formula; space group; system; functional; remark; result
HgMoO4 (mercuric molybdate); C2/c; -; DD-RSH-CAM; -; theoretical smallest direct gap 4.792 eV
Sn2Ge4SeTe5; P3m1; -; r2SCAN; -; bulk modulus 30 GPa
Pb5C4Ge; I-4m2; +1% isotropic strain within the (001) plane; rev-vdW-DF2; -; theoretical band gap 0.00 eV
Cs3KAu2AsP; Pm; -1% isotropic strain within the (001) plane; r2SCAN; doubtful; "mean electronic relative permittivity 6.302; long-wavelength refractive index (mean over directions) 2.510"
Ge5SSe4; I4/mmm; -; PBEsol; -; volume 21.0 Å³ per atom
Be3CdS4; P-43m; -; r2SCAN; -; "highest zone-centre vibration of the computed cell 559.9 cm⁻¹; energy of mixing from CdS and BeS in the F-43m structure 109.3 meV/atom"
AuSi; Pnma; -; HSE06; without LO-TO splitting; highest zone-center phonon 307 cm⁻¹
Sn2Ge5C; Cmm2; -0.8% biaxial strain in the (100) plane; r2SCAN; -; "longest distance from Ge to its first shell of neighbours 2.592 Å; strain normal to the (100) plane 0.495 %"